Simulation summary

crystal; theory; remark; result
ThIr5 (10-10)/triclinic HfZrO4 (101) [baddeleyite (-101)] stack; r2SCAN+rVV10; this method failed a lab check: work of separation; separation work 2.21 J m⁻²
Pt (111)/ZrW2 (111) stack; r2SCAN+rVV10; -; "separation work 6.07 J m⁻²; shortest interfacial contact distance 2.69 Å; Φ(film) − Φ(substrate) 0.830 eV"
AlGaSb2 (001) with a Tb overlayer; DFT (r2SCAN); -; interface energy -2.68 J m⁻²
WSe2 (0001)/InP (111)B heterointerface, coincidence cell 2; r2SCAN+rVV10 with HSE06 band edges; -; "VBO (film − the substrate) -0.310 eV; CBO (film − the substrate) -0.277 eV"